Calculated properties

According to RPBE, a single Mo adatom on Co(0001) with In in a quarter of its top layer (remark: the adatom is metastable, as it's lower once it enters or rearranges the surface; the added element's arrangement is assumed) has a nearest Co neighbor distance at the minimum-energy binding site of 2.31 Å, a height above the topmost atom of the clean surface at the most stable adsorption site of 0.75 Å, a Bader charge in the most favourable adsorption site of 0.19 e and an adatom spin moment magnitude (Hirshfeld) at the preferred adsorption site of 0.42 μ_B.